Simulation summary

- chemisorbed oxygen on Rh/Ir(111) capped with one monolayer of Ir: r2SCAN (our DFT code) (remark: may be unconverged) work-function change Δφ at 1/4 monolayer 0.42 eV
- O/Fe(110) at -3.5% strain: the mean of r2SCAN and BEEF-vdW E_ads(O) at 1/4 ML -3.32 eV, differential O adsorption energy from 1/4 to 1/2 ML -1.91 eV, ΔE_ads(O, 1/2 → 1 ML) -1.07 eV, perpendicular O–substrate stretch at θ = 1/4 ML 477 cm⁻¹, energy change ΔE for reversing the order of the top two layers beneath an oxygen adlayer 0.00 eV/atom
- a (10-11) grain boundary in Ru with S for its tight atom: LDA (SIESTA, unrelaxed, basis: double-ζ polarised) specific GB resistivity γ 0.7125 fΩ m²
- substitutional Sb on Si site 1 of plane 2, with 4 Si nearest neighbors, in sample 2 of an amorphous Y0.33Si0.67 contact to Si: PET-MAD (a learned potential, unrelaxed) energy of segregation from the bulk -0.189 eV
- a Σ17(530) grain boundary in W with B in hole 1: PET-MAD (a learned potential) E_seg per defect -3.40 eV, specific grain-boundary energy 0.6 J/m^2, volume expansion per unit boundary area 0.412 Å
- substitutional Ga on Si site 1 of plane 3, with 4 Si nearest neighbors, in sample 1 of an amorphous Ti0.50Si0.50 contact to Si: HSE06 + SOC energy of segregation from the bulk -1.43 eV, change in electron barrier height (ΔΦ_B,n) 0.230 eV
- oxygen on Ag(111) at -2% strain: the mean of r2SCAN and BEEF-vdW E_ads(O) at 1/4 ML -0.241 eV, differential O adsorption energy from 1/4 to 1/2 ML 0.713 eV, ΔE_ads(O, 1/2 → 1 ML) 1.69 eV, work-function change Δφ at 1/4 monolayer 1.36 eV, perpendicular O–substrate stretch at θ = 1/4 ML 386 cm⁻¹, energy change ΔE for reversing the order of the top two layers beneath an oxygen adlayer 0.00 eV/atom
- B hopping along Si⁰-Si²⁺-O at a Si(001)/SiO2 interface, model A (entry 32: Si-Si 2.36 Å, Si-O-Si 142°): PET-MAD (a learned potential) formation energy referenced to the atom in crystalline Si 1.88 eV, reaction energy ΔE for the diffusion step 0.467 eV
- a Σ3(111) grain boundary in Mo with its roomy atom taken out: r2SCAN meta-GGA E_seg per defect -3.01 eV, volume expansion per unit boundary area 0.274 Å
- Σ13(134) GB in Mo containing an interstitial O impurity in cavity 1: r2SCAN (our DFT code, relaxing) E_seg per defect -2.33 eV, volume expansion per unit boundary area 0.412 Å, specific GB resistivity γ 1.115 fΩ m²
- oxygen on a monolayer of Pt on Au on Pt(111) at -0.5% strain: PET-MAD (a learned potential) E_ads(O) at 1/4 ML -1.93 eV, differential O adsorption energy from 1/4 to 1/2 ML -1.13 eV, ΔE_ads(O, 1/2 → 1 ML) 0.201 eV, perpendicular O–substrate stretch at θ = 1/4 ML 462 cm⁻¹
- a Σ7(123) grain boundary in W with O in hole 1 and Si for its roomy atom: r2SCAN meta-GGA E_seg per defect -1.73 eV, volume expansion per unit boundary area 1.33 Å, specific GB resistivity γ 1.711 fΩ m²